Simulation summary

A sheet of Sn3SSe5 (space group Cm) (2 layers) was studied in DFT (LDA) (remark: doubtful), where its CBM depth below vacuum equals 5.46 eV. A sheet of HfSSe (space group P3m1) (2 layers) was studied in PBE+D3(BJ), where its CBM depth below vacuum equals 5.06 eV. Within DFT-PBE, the (10-11) surface of ilmenite nickel titanate (8.4 Å film) is found to have a CBM depth below vacuum of 5.36 eV. Within HSE06@PBE, the (11-20) surface of InGaPAs (space group R3m) (8.3 Å film) is found to have a CBM depth below vacuum of 3.69 eV.